DFT results

formula, case, functional, intrinsic atomic orbital charge on Pd [e], intrinsic atomic orbital charge on the Cl ligand [e], mean intrinsic atomic orbital charge per water ligand [e], intrinsic atomic orbital charge on the hydroxide ligand [e], intrinsic atomic orbital charge on the most positive H [e]
[PdCl(OH)(H2O)2](aq), "square planar, singlet", ωB97M-V/SMD//B3LYP-D4 with no outer waters, 0.89, -0.61, 0.15, -0.58, 0.443